r2SCAN on r2SCAN+rVV10 geometries predicts that a Mg atom (in C5H5Mg; bonded to 5 C, and to 4 Cu of the surface) of reacted MgCp2 (split into C5H5Mg (on Cu) and C5H5 (on Cu)) on uncovered (100) face of copper (at a coverage of 0.99/nm²) (remark: other products may be lower) has a net Bader charge of the magnesium atom in the ground state of 1.52 e, a Bader charge on core-ionised Mg, counting the hole's positive charge of 1.17 e and an adsorbate's uptake of Bader electrons in response to core ionisation (overstates the charge transfer) of 1.26.

r2SCAN on r2SCAN+rVV10 geometries gives a Mg atom (bonded to 4 C, and to 3 Mo of the surface) of intact adsorbed MgCp2 on uncovered (110) face of molybdenum (at a coverage of 0.89/nm²) (remark: partly dissociated, with a bond stretched by over 18%) a net Bader charge of the magnesium atom in the ground state of 1.47 e, a Bader charge on core-ionised Mg, counting the hole's positive charge of 0.99 e and an adsorbate's uptake of Bader electrons in response to core ionisation (overstates the charge transfer) of 1.47.